Calculated properties

La₅CaS₈ (I4̄), Va_S (q = 0) center, S-rich chemical potentials by r2SCAN meta-GGA → ΔEf 4.4 eV
Hg₅Tl₂Te₈ (I4̄m2), Va_Hg (q = 0) center, Hg-rich chemical potentials by r2SCAN+rVV10 → ΔEf 1.0 eV
AgIr2S4 (Fd-3m), neutral Ir vacancy, Ir-rich by r2SCAN meta-GGA → ΔEf 3.0 eV
GaAu₂Ca (Pnma), Va_Ga (q = 0) center, Ga-rich chemical potentials by r2SCAN meta-GGA → ΔEf 1.2 eV